Calculated properties

Formula, Symmetry, System, Method, Remark, Result, experiment
wurtzite GaP, P63mc, +3.38% shear strain between [1-100] and [11-20], LDA, -, hole conductivity effective mass (directional harmonic mean) 0.239 m₀, "unstrained GaP (sphalerite, F-43m): hole mass 0.67 m_e"
Mg2Hg2ZnTe5, I-4m2, -, PBEsol, -, hole conductivity effective mass (directional harmonic mean) 0.164 m₀; Hill shear modulus 14.07 GPa; polycrystalline Young's modulus (Hill) 37.86 GPa; single-crystal elastic constant C11 64.80 GPa; single-crystal elastic constant C12 23.22 GPa, -
orthorhombic Mg3MoN4, "Pmn21, #31", +1.5% biaxial strain in the (010) plane, r2SCAN, doubtful, hole conductivity effective mass (directional harmonic mean) 1.748 m₀, -
β-tellurium(IV) oxide, "Pbca, #61", -4.5% biaxial strain in the (001) plane, r2SCAN+D3(BJ), -, hole conductivity effective mass (directional harmonic mean) 0.786 m₀; average in-plane stress (tensile positive) -4.452 GPa, -
C26H18Se2, P-1, at 4 GPa, MGGAC, doubtful, hole conductivity effective mass (directional harmonic mean) 2.500 m₀, -
orthorhombic BaMgF4 (barium magnesium tetrafluoride), "Cmcm, #63", +3% uniaxial strain along [010], PBEsol, doubtful: two programs disagree under PBEsol, hole conductivity effective mass (directional harmonic mean) 7.542 m₀, -
rhombohedral NaAlS2, "R3m, #160", -, r2SCAN, -, hole conductivity effective mass (directional harmonic mean) 0.850 m₀; median optical excitation energy 7.147 eV, -
monoclinic C14H8S2, "P21/c, #14", at 4 GPa, rVV10, -, hole conductivity effective mass (directional harmonic mean) 1.567 m₀, -
monoclinic Zn3SbI3, "Pm, #6", -, optB88-vdW, -, hole conductivity effective mass (directional harmonic mean) 0.235 m₀, -
rhombohedral Ba3ZnO4, "R-3c, #167", -, SG4, -, hole conductivity effective mass (directional harmonic mean) 0.993 m₀, -
orthorhombic CaLaAgS2Se, "Cmcm, #63", -, OFR2, doubtful, hole conductivity effective mass (directional harmonic mean) 1.056 m₀, -
rhombohedral Rb2PbSe2O8, "R-3m, #166", -, r2SCAN, -, hole conductivity effective mass (directional harmonic mean) 2.775 m₀; Hill shear modulus 20.32 GPa; polycrystalline Young's modulus (Hill) 52.73 GPa; single-crystal elastic constant C11 70.23 GPa; single-crystal elastic constant C12 34.12 GPa, -